First-principles data

We ran transition-state theory on r2SCAN+rVV10 on the reaction Hf(NO3)4 → Hf(NO3)3* + NO3* at a full inhibitor layer of aniline (bound by aniline + OH* → C6H6N* + H2O; 4.2 per nm²) on amorphous HfO₂ with 6.7 OH/nm² (1.19 nm² surface unit cell, gas-phase pressure of 10 Pa) (remark: not checked against measurements; a higher saddle may lie on the way; from a constrained structure, not a true saddle; one patch of a glass that a learned potential made; other bonds change too; the product can fall back, so it assumes a further step that takes 1 s; with estimated vibrations) and found that its lg(r_net / s⁻¹) per site, competing pathways excluded, T = 150 °C is -30.9, its lg(r_net / s⁻¹) per site, competing pathways excluded, T = 250 °C is -28.1 and its lg(r_net / s⁻¹) per site, competing pathways excluded, T = 350 °C is -26.1.